DFT results

The In_Pt defect in PtSSe (P3̄m1, trigonal) (1 out of 8) was studied in rSCAN, where its DOS within ~0.4 eV of E_F equals 0.208 states/eV per atom.
The Zr_Sr defect in SrPdSn₃ (I4mm, tetragonal) (1 out of 5) was studied in HISS, where its DOS within ~0.4 eV of E_F equals 0.294 states/eV per atom.
The Ir_Mn defect in tau-MnAl (P4/mmm, tetragonal) (1 out of 16) was studied in r²SCAN+rVV10, where its DOS within ~0.4 eV of E_F equals 0.514 states/eV per atom, its spin polarization near E_F equals -41.77 %, its net spin magnetic moment per cell equals 40.46 Bohr magnetons and its max. atomic spin moment m_s equals 2.965 Bohr magnetons.
The Sn_Bi defect in La₅Cu₂Bi (I4/mcm, tetragonal) (1 out of 4) was studied in DFT (PBEsol), where its DOS within ~0.4 eV of E_F equals 1.272 states/eV per atom.
AgF₂ (Immm, orthorhombic) was studied in SCAN+rVV10, where its DOS within ~0.4 eV of E_F equals 0.547 states/eV per atom.
Within DFT (PBEsol), the Cu_Au defect in AuAg₃ (I4/mmm, tetragonal) (1 out of 8) is found to have a DOS within ~0.4 eV of E_F of 0.269 states/eV per atom.
The Os_Fe defect in Sc₃Fe₂Co₇ (R3̄m, rhombohedral) (1 out of 6) was studied in DFT (PBEsol), where its DOS within ~0.4 eV of E_F equals 1.257 states/eV per atom, its spin polarization near E_F equals -28.95 %, its net spin magnetic moment per cell equals 25.56 Bohr magnetons and its max. atomic spin moment m_s equals 2.214 Bohr magnetons.
Within DFT-LDA, the neutral V_Se defect (site 1 of 6) in TaWMoSe₆ (Cm, monoclinic) (27 atoms/cell) is found to have a DOS within ~0.4 eV of E_F of 0.426 states/eV per atom.
The S_Se defect (site 3 of 7) in TiMo₃Se₇Te (P1, triclinic) (1 out of 14) was studied in r²SCAN+D3(BJ), where its DOS within ~0.4 eV of E_F equals 0.343 states/eV per atom.
Ta₃Cu₂ (I4/mmm, tetragonal) was studied in optB86b-vdW, where its DOS within ~0.4 eV of E_F equals 0.564 states/eV per atom.
Within hybrid DFT (HSE06), the In_Ag defect in Ag (1 out of 27) (remark: doubtful) is found to have a DOS within ~0.4 eV of E_F of 0.288 states/eV per atom.
Within DFT (PBEsol), the Sb_P defect in Ga₂AlN₂P (P6₃mc, hexagonal) (1 out of 6) is found to have a DOS within ~0.4 eV of E_F of 0.102 states/eV per atom.
A vanadium substitutional on In in D019 Ni₃In (with 16.7% vanadium) was studied in optB88-vdW, where its DOS within ~0.4 eV of E_F equals 1.159 states/eV per atom, its net spin magnetic moment per cell equals 0.015 Bohr magnetons and its max. atomic spin moment m_s equals 0.003 Bohr magnetons.
Ag₃SiTe₄ (Pmn2₁, orthorhombic) was studied in SG4, where its DOS within ~0.4 eV of E_F equals 0.529 states/eV per atom.
Within DFT (PBEsol), Ti₈C₃N₅ (P1̄, triclinic) is found to have a DOS within ~0.4 eV of E_F of 0.334 states/eV per atom.
Ag5Pb2O6 (P-31m) was studied in hybrid DFT (HSE06), where its DOS within ~0.4 eV of E_F equals 0.083 states/eV per atom.
Sr₃Mg₂Cd₂La (I4mm, tetragonal) was studied in OFR2, where its DOS within ~0.4 eV of E_F equals 0.889 states/eV per atom.
Ti (P6/mmm, hexagonal) was studied in rev-vdW-DF2, where its DOS within ~0.4 eV of E_F equals 1.228 states/eV per atom.
Within DFT (PBEsol), a neutral La vacancy in MgLa2Ni4Ge3 (P-4m2) (30-atom cell) is found to have a DOS within ~0.4 eV of E_F of 0.704 states/eV per atom.
Hf₃TiSe₆Te₂ (P2/m, monoclinic) was studied in HSE06+D3(BJ), where its DOS within ~0.4 eV of E_F equals 0.169 states/eV per atom.
The neutral Cᵢ defect in Ca₂RhPt₃ (R3̄m, rhombohedral) (24 atoms/cell) was studied in MGGAC, where its DOS within ~0.4 eV of E_F equals 0.511 states/eV per atom.
SrAuZn₂Ga (Fmm2, orthorhombic) was studied in HISS, where its DOS within ~0.4 eV of E_F equals 0.375 states/eV per atom.
Within DFT (r2SCAN), BaHg₂AlGe (C2, monoclinic) is found to have a DOS within ~0.4 eV of E_F of 0.291 states/eV per atom.
The O_N defect (site 1 of 6) in HfZr₄TiN₆ (P3m1, trigonal) (1 out of 18) was studied in r²SCAN+rVV10, where its DOS within ~0.4 eV of E_F equals 0.333 states/eV per atom.